## monoclinic Y5B (P21/c, #14)
DFT (r2SCAN) results
remark: the magnetic order is undecided
largest atomic magnetic moment: 0.42 μB
saturation magnetic polarisation Js: 0.05 T
magnitude of the spin polarisation P at the Fermi energy: 2 %
energy by which FM order is favored over the best competing order: 0.0 meV per magnetic atom

## hexagonal ZnOs3Zr2 (P63/mmc, #194)
DFT (r2SCAN) results
largest atomic magnetic moment: 0.49 μB
saturation magnetic polarisation Js: 0.18 T
magnitude of the spin polarisation P at the Fermi energy: 17 %
energy by which FM order is favored over the best competing order: 5 meV per magnetic atom

## NiIr2O5 (C2/c)
r²SCAN+U results
remark: the magnetic order is undecided
largest atomic magnetic moment: 1.66 μB
saturation magnetic polarisation Js: 0.26 T
magnitude of the spin polarisation P at the Fermi energy: 65 %
energy by which FM order is favored over the best competing order: 2 meV per magnetic atom

## trigonal Co9MnHf6Si2 (P-3m1, #164)
DFT (r2SCAN) results
remark: the magnetic order is undecided
largest atomic magnetic moment: 2.52 μB
saturation magnetic polarisation Js: 0.29 T
magnitude of the spin polarisation P at the Fermi energy: 30 %
energy by which FM order is favored over the best competing order: 3 meV per magnetic atom

## alpha-VSr2O4
hybrid DFT (HSE06) results
largest atomic magnetic moment: 0.76 μB
saturation magnetic polarisation Js: 0.00 T

## cubic V5Sr3O12 (Ia-3d, #230)
r²SCAN+U results
largest atomic magnetic moment: 1.62 μB
saturation magnetic polarisation Js: 0.32 T
energy by which FM order is favored over the best competing order: 19 meV per magnetic atom

## orthorhombic Ga2Ni2O5 (I212121, #24)
r²SCAN+U results
remark: the magnetic order is undecided
largest atomic magnetic moment: 1.70 μB
saturation magnetic polarisation Js: 0.00 T
energy by which FM order is favored over the best competing order: -43 meV per magnetic atom

## hexagonal Fe3ZrSi2 (P6/mmm, #191)
DFT (r2SCAN) results
largest atomic magnetic moment: 2.37 μB
saturation magnetic polarisation Js: 0.00 T
magnitude of the spin polarisation P at the Fermi energy: 0.00 %
energy by which FM order is favored over the best competing order: -111 meV per magnetic atom